Calculated properties

crystal  space group  system  theory  remark  result  experimental value
MgCdTe2  #160  -  r2SCAN  -  volume 34.5 Å³/atom  -
kyanite (Al2SiO5)  P-1  -  HSE06  -  calculated band gap 7.73 eV  band gap 9.4 eV (kyanite, 300 K, normal-incidence specular reflectance)
LiInGeS4  #82  -  PET-OMAD-S+D3(BJ) (machine-learned potential)  -  energy of formation -0.77 eV/atom  -
NbMnC  #189  -  rSCAN  doubtful: it includes the strain energy of another functional's geometry  energy of formation -0.23 eV/atom  -
PdCo2RhO6  #146  R3-ordered, unlike-pair fraction 25%  CHGNet 0.3.0 (machine-learned potential)  -  volume 10.7 Å³/atom  -
ReNiSn  #111  -  PET-OMat-S (machine-learned potential)  -  highest zone-centre vibration of the computed cell 259.2 cm⁻¹; energy relative to the F-43m order -44.45 meV/atom  -
Ca3RuO6  #12  same cell size and shape as Ba3RuO6  HSE06  -  net moment 0.20 μB/atom  -
HfZrPt2Pd4  P4/mmm  -  SCAN  doubtful: the average over energy may be far from the value at the Fermi level itself, and can even change the other way  density of states within about 0.2 eV of the Fermi level 0.221 states/eV per atom  -
C5FeS5  C2/c  -  r2SCAN  doubtful: it includes the strain energy of another functional's geometry  energy of formation 0.64 eV/atom  -
DyAgCu4  #216  -  PBEsol  doubtful: the run may have ended in a false, metastable or unconverged electronic or spin state  density of states within about 0.2 eV of the Fermi level 1.953 states/eV per atom; spin polarisation near the Fermi level -71.06 %; largest spin moment on one atom 4.772 μB  -
W2V2CN3  #65  -  PBEsol  -  density of states within about 0.2 eV of the Fermi level 0.686 states/eV per atom  -
NbMo2Pt2Al6  #8  -  HSE06  doubtful: this method may have relaxed the cell to another structure than the given one  energy of formation -0.44 eV/atom  -
Y3GeC  Pm-3m  -  PBEsol  -  volume 21.6 Å³/atom  -
VPt2Te6  #164  -  rev-vdW-DF2  -  calculated band gap 0.00 eV  -
RuPdNi2B2  #42  -2.4% isotropic strain within the (010) plane  WC  -  calculated band gap 0.00 eV  -
Au4SnGeSb2  #74  Imma-ordered, unlike-pair fraction 46%  r2SCAN  -  calculated band gap 0.00 eV  -